An Ag atom occupying an Au lattice site (Ag_{Au}) in Ti-Au-Al compound TiAu₂Al in Fm3̄m (substituted fraction x = 1/16) was studied in r2SCAN, where its substitution energy equals 0.57 eV.